Simulation summary

Q: What does r²SCAN give for SrLaAl4 (space group F-43m)?
A: The mean Sr Bader volume is 18.8 Å3, the mean La Bader volume is 24.7 Å3 and the mean Al Bader volume is 23.4 Å3.